When gaseous CF2 (name: difluorocarbene) is calculated with ωB97X-D3(BJ), the C–F interatomic distance (central atom to ligand) is 1.303 Å and the ∠F–C–F is 105 deg.
When gaseous CFClBr⁺ (singlet, cation of: bromochlorofluoromethyl radical) is calculated with ωB97X-D3(BJ), the C–F distance is 1.267 Å, the C–Cl distance is 1.628 Å, the C–Br distance is 1.788 Å, the bromine–carbon–chlorine angle is 124 deg, the bromine–carbon–fluorine angle is 118 deg and the chlorine–carbon–fluorine angle is 118 deg.